Computed values

elemental boron (B) (Pnnm); AMSET (on r2SCAN's bands); mobility of electrons in the cell: 489.8 cm²/(V s); mobility of holes in the cell: 292.1 cm²/(V s)
B6 O18 Sr7 Zr1 (R3̄); hybrid DFT (HSE06); computed least direct gap: 5.89 eV
Ge2 Te3 (P3̄1m); r2SCAN+rVV10; bulk modulus: 32 GPa
Y2MnFeO6 (P21/c); the RPA on the spins' coupling (on r2SCAN+U's orbitals); lead of parallel spins by the RPA: -95 meV per magnetic atom
PrMn2Si2 (I4/mmm); DFT (r2SCAN); density: 5.65 g/cm³; energy above competing phases: -82 meV/atom; states at Fermi level: 0.61 per eV per atom; vs measured: density = 5.94 g/cm³ (ThCr2Si2 type, powder, 293 K, from lattice constants, neutron diffraction)
Al2 Ca1 O7 Sb2 (R32); hybrid DFT (HSE06); computed band gap: 4.3 eV
tetragonal TiRh; DFT (r2SCAN) (remark: the magnetic order is undecided); largest atomic moment: 0.28 μB; magnetisation: 0.00 T; size of the spin polarisation at Fermi level: 0.00 %; lead of parallel spins over the best other order: -2 meV per magnetic atom
Mo2 Ta1 (I4/mmm); DFT (r2SCAN); bulk modulus: 254 GPa
As3 Cu1 Sn2 (Cc); DFT (r2SCAN); density: 5.69 g/cm³; energy above competing phases: -48 meV/atom; cohesive energy: 3.27 eV/atom; states at Fermi level: 0.01 per eV per atom
Fe1 Nb4 P1 (I422), double counting: fixed, bands: pbesol, kelvin: 600; PBEsol+DMFT at 600 K with a fixed double counting, paramagnetic; paramagnet's gap by DMFT: 0.0 eV; mass enhancement by DMFT: 1.18; electronic heat capacity coefficient γ by DMFT, per formula unit: 18.5 mJ/(mol K²); paramagnet's largest lasting local moment along one axis by DMFT: 0.35 μB; largest instantaneous local moment along one axis by DMFT: 1.82 μB
K2NaAlF6 (Fm-3m); diffusion Monte Carlo on cohesion (with LDA's fixed nodes); cohesive energy by diffusion Monte Carlo: 4.694 eV per atom
Br1 Fe1 O3 Sr2 (P4/nmm); r2SCAN+U+rVV10; computed band gap: 2.9 eV
Cu1 S4 Ti1 Zr1 (Imma); DFT (r2SCAN); formation energy: -1.4 eV per atom
Al3 Mn1 Ta2 (Cmcm); DFT (r2SCAN); bulk modulus: 163 GPa
Gd1 Mg1 Sn1 (I4/mmm); DFT (r2SCAN); shear modulus: 40 GPa; Young's modulus: 97 GPa
Fe5 Ir7 (Cmmm), (061) slab; DFT (r2SCAN); work function: 5.1 eV
Ge1 S4 Zn2 (I4̄2m), (211) slab; DFT (r2SCAN); surface energy: 0.5 J/m²
Zr2TiN (Immm); DFT (r2SCAN); computed band gap: 0.0 eV
Mn4 Si2 Tm1 (P4₂/mnm); DFT (r2SCAN); bulk modulus: 81 GPa
Ce1 N2 Sr1 (R3̄m); hybrid DFT (HSE06); computed band gap: 2.1 eV
Co2 Sc3 Si3 (Cmcm), (010) slab; DFT (r2SCAN); work function: 3.3 eV
LiZnSb (F-43m), (331) surface; DFT (r2SCAN); surface energy: 0.4 J/m²
Na2 Pb3 S4 (C2/m); hybrid DFT (HSE06); computed band gap: 2.0 eV
Li2SrCl4 (I-4); diffusion Monte Carlo on cohesion (with LDA's fixed nodes); cohesive energy by diffusion Monte Carlo: 3.854 eV per atom
Pt1 Te2 Th1 (P3m1); rev-vdW-DF2; volume: 31 Å³ per atom
Ce1 Ga1 Pd2 Si1 (P4/nmm); DFT (r2SCAN); shear modulus: 39 GPa; Young's modulus: 106 GPa
Ge1 N3 P1 (Cc); DFT (r2SCAN); formation energy: -0.3 eV per atom
Cu1 O24 Sr8 W3 Y4 (P1̄); hybrid DFT (HSE06); volume: 14 Å³ per atom
antiperovskite tetramanganese nitride (Pm3̄m); DFT (r2SCAN); density: 6.20 g/cm³; energy above competing phases: -17 meV/atom; cohesive energy: 3.85 eV/atom; states at Fermi level: 0.44 per eV per atom; vs measured: density = 6.789 g/cm³ (X-ray density)
Li2 Sb1 Se3 (P1̄), (101) slab; DFT (r2SCAN); surface energy: 0.2 J/m²
Gd1 O4 V2 (I4₁/amd); DFT (r2SCAN); computed band gap: 0.6 eV
ferberite (ferrous tungstate); r2SCAN+U+rVV10; formation energy: -2.1 eV per atom; vs measured: formation enthalpy = -276 kcal/mol (298 K)